Crystal; Theory; ΔEf [eV/atom]; measured
zircon-type HfSiO4; DFT-PBEsol; -3.3; formation enthalpy -2050.6 kJ/mol (hafnon (zircon structure), 298 K, drop solution calorimetry)